RPBE//rev-vdW-DF2 predicts that the reaction Hf(CH3O)(MeCp)* → Hf(MeCp)* + CH3O* on Hf/N-terminated HfN(100) has an activation energy from the adsorbed reactant of 1.34 eV. RPBE predicts that diffusion of the pair of substitutional Mg and a vacancy on Al sites in bulk CsCl-type IrAl (remark: not checked against measurements) has an energy barrier for migration of 2.56 eV. LAK on r2SCAN geometries predicts that an O atom (bonded to 1 In and 3 Ga; 2.74 Å from the defect) at an O vacancy holding one H (charge +1; as H on metal; the missing O was bonded to 1 In and 2 Ga; nearest metals Ga at 1.9 Å, In at 2.3 Å, Ga at 2.5 Å, Ga at 2.8 Å and Ga at 3.5 Å) in amorphous In-Ga oxide (In:Ga = 1:2) (remark: such values missed their lab check; a learned potential made the glass) has a ¹⁷O quadrupole coupling C_Q (eQV_zz/h) of 1.68 MHz. optB86b-vdW on r2SCAN geometries gives dissolved Li in W2C in P-31m (rich limits set by the pure elements or spontaneous vacancies, ignoring other compounds) (remark: the same calculation in r2SCAN missed its lab check) an equilibrium E_a for W-vacancy-assisted diffusion from the ground-state site, W-rich of 4.61 eV and a C-rich equilibrium activation enthalpy of diffusion via V_W, with its most stable site as the zero of energy of 4.53 eV. ωB97M-V/SMD//B3LYP-D4 gives the first transition state in the aqueous cleavage of the Si-Si bond of SiH(OH)-Si on an edge of a ten-atom cage cut from silicon and capped with H, as on a (100) face (a cluster model of silicon) by water (helped by NH3) (3 further explicit waters, etchant at 1 mol/L, direct path with no adduct; at this point: Si-O forms, Si-Si breaks and H transfer) a Wiberg index of the scissile Si–Si bond to the leaving group of 0.71, a charge of the central Si in Knizia's intrinsic atomic orbital scheme of 0.94 e, a net atomic charge of the leaving Si from IAO population analysis of -0.15 e and a bond order (Wiberg) of the nascent Si–O bond of 0.40. HSE06 on r2SCAN geometries gives an O atom (bonded to 1 In and 2 Ga; 3.97 Å from the defect) at an O vacancy holding one H (charge -1; as H on metal; the missing O was bonded to 3 Ga; nearest metals Ga at 1.6 Å, Ga at 1.8 Å, Ga at 2.5 Å, Ga at 3.4 Å and Ga at 3.6 Å) in amorphous In-Ga oxide (In:Ga = 1:5) (remark: such values missed their lab check; a learned potential made the glass; metals trap two of the electrons, and in HSE06 such forms are almost never as stable as charge +1) a ¹⁷O quadrupole coupling C_Q (eQV_zz/h) of 6.17 MHz. hybrid DFT (HSE06) gives an O atom (bonded to 3 Al at 1.77 to 2.01 Å; 4.1 Å from the defect's centre; 4.1 Å into the amorphous Al2O3 from the other interface) at an O vacancy (charge +2; 5.2 Å into the amorphous Al2O3 from the interface) in a stack of all-amorphous Al2O3-on-InGa3Zn2O8 stack (remark: one small model of the interface) an IAO atomic charge of oxygen in the electronic ground state of -0.88 e. optB86b-vdW on r2SCAN geometries predicts that Y on W's site in WN in Pm-3m (rich limits set by the pure elements or spontaneous vacancies, ignoring other compounds) (remark: not checked against measurements) has a solution energy of Y under W-rich conditions, relative to bulk Y of 1.06 eV and a solution energy of Y under N-rich conditions, relative to bulk Y of -0.03 eV. r2SCAN+rVV10//rev-vdW-DF2 predicts that the reaction HfCl4(g) + 5/2 SiHCl3(g) + 3/2 H2(g) → HfSi(s) + 3/2 SiCl4(g) + 11/2 HCl(g) (remark: this method missed its lab check, putting depositions too far uphill) has a ΔE_elec of reaction of 5.27 eV, a ΔG at 200 °C with each gas at 1 bar of 4.16 eV, a ΔG at 300 °C with each gas at 1 bar of 3.93 eV and a ΔG at 400 °C with each gas at 1 bar of 3.71 eV. rev-vdW-DF2 gives H2O adsorbed on Ni/Si-terminated NiSi(111) precovered with 13.0 O per nm² (1.16 nm² cell) (remark: this method missed its lab check on clean surfaces; the surface itself rearranges; the layer rearranges into a lower form than its reference; the layer has a lower arrangement that the search missed; may include a further rebuilding of the surface) an adsorption energy, with more negative values meaning stronger binding of -1.09 eV and a change in adsorbate binding energy from the clean surface (positive = weakened, negative = strengthened) of -0.50 eV. hybrid DFT (HSE06) gives the complex formed by niobium replacing hafnium and scandium replacing hafnium (NbHf–ScHf) in monoclinic hafnium oxide (charge -1, spin 1/2, about C1 symmetry, nucleus: Nb with 7 O at 1.96 to 2.28 Å, part of the defect and with the most spin) a net unpaired spin inside the atomic Voronoi polyhedron of 0.776 electrons, a l = 0 projected spin population in the atom's PAW sphere of 0.006 electrons, an atomic p spin population ρ_p (PAW sphere) of 0.007 electrons and a d-projected spin magnetization within the atom's PAW sphere of 0.758 electrons. transition-state theory with Eckart tunneling on PW6B95-D3(BJ)//ωB97X-D3(BJ) gives the gas-phase reaction of Ru(cod)(CO)2 with CH3OH to give RuH(CH3O)(cod)(CO)2 (cod: 1,5-cyclooctadiene) (remark: the same calculation in ωB97M-V missed its lab check on rates; may be far slower at low pressure) a log10(k_∞/cm³ molecule⁻¹ s⁻¹) at 100 °C of -26.2, a log10(k_∞/cm³ molecule⁻¹ s⁻¹) at 200 °C of -24.0, a log10(k_∞/cm³ molecule⁻¹ s⁻¹) at 300 °C of -22.5 and a log10(k_∞/cm³ molecule⁻¹ s⁻¹) at 400 °C of -21.4. PBE0-D3(BJ)//ωB97X-D3(BJ) gives the gas-phase abstraction Rh(EtCp)(CO)2 + Cl → Rh(cyclo[C(CH2CH2)CHCHCHCH])(CO)2 + HCl (remark: the same calculation in ωB97M-V missed its lab check on transition metals' reaction enthalpies) a 298 K reaction enthalpy of -13.9 kJ mol⁻¹. r2SCAN-D4//ωB97X-D3(BJ) predicts that the gas-phase dissociative electron attachment e⁻ + W(CO)4(py) → W(CO)4⁻ + pyridine (py: pyridine) (remark: not checked against measurements) has a thermochemical onset at 0 K of -0.34 eV. HSE06 ΔSCF on r2SCAN+rVV10 geometries predicts that a Cl atom (in BCl2; bonded to B) of reacted BCl3 (split into BCl2 (on C and Si) and Cl (on Si)) on clean 4H-SiC(11-20) surface (coverage = 0.93/nm2) (remark: not checked against measurements; other products may be lower; less sure, as electrons probably drifted into a level that the hole pulls down) has a Cl 2p3/2 binding energy shift relative to Cl bonded to B in gas-phase BCl3 of -1.21 eV. DFT (r2SCAN) gives migration of the platinum interstitial in bromellite (beryllium oxide) (path: the lowest for long-range travel within one plane, charge 0) (remark: a rival form or path lies close; not checked against measurements) a migration energy E_m at ΔV/V_0 = -1.5% (hydrostatic) of 1.153 eV, a migration energy E_m at ΔV/V_0 = +1.5% (hydrostatic) of 1.176 eV, a hopping barrier for (001) biaxial strain of +2% of 1.284 eV, an activation energy for migration in the most favorable orientation, uniaxially stressed along [100] to -1% strain of 1.206 eV and an activation energy for migration in the most favorable orientation, uniaxially stressed along [100] to +1% strain of 1.213 eV.